Simulation summary

We ran MS2 on alpha-IrV (-2.4% [010] uniaxial strain) and found that its density of states within about 0.2 eV of the Fermi level is 0.510 states/eV per atom and its mean Fermi velocity is 3.051 10⁵ m/s.